{"formula": "Ru growth on Ru(0001) by thermal ALD with Ru(hfac)2(CO)2 and Al(CH3)3 pulses, in that order", "case": "doses: 10 Pa for 2 s then 100 Pa for 10 s, with 5 s purges, hfac: hexafluoroacetylacetonate", "xc": "a mean-field microkinetic model on optB88-vdW//rev-vdW-DF2 (worse than guessing on published processes)", "remark": "this model missed its lab check; the model has no sink for the precursor's carbon, so any that stays limits growth; no growth of Ru, with solid AlF3 favoured; that may be false, as this functional puts deposition too far uphill; the co-reactant alone keeps depositing its own metal", "net growth per cycle (GPC) of Ru at 300 °C [atoms/nm²]": 0.00}